When O adatom on the Mo(321) surface with an initial O areal density of 10.8 nm⁻² (1.67 nm² cell) is calculated with rev-vdW-DF2, the minimum bond length from adsorbed-species oxygen to surface molybdenum is 2.00 Å.